r2SCAN gives a manganese-for-zirconium substitution (site 1 of 3) in Zr$_{6}$NbC$_{7}$ [R$\bar{3}$m] (1 of 18 replaced) a substitution energy E$_{sub}$ of 3.65 eV.
vdW-DF3-opt2 gives a (110)-oriented surface of Ca$_{3}$AgIn$_{2}$ [P4/mmm] (13.1 Å thick film) (remark: doubtful) a D(E) averaged from about 0.2 eV below to about 0.2 eV above E$_{F}$ of 0.594 states/eV per atom.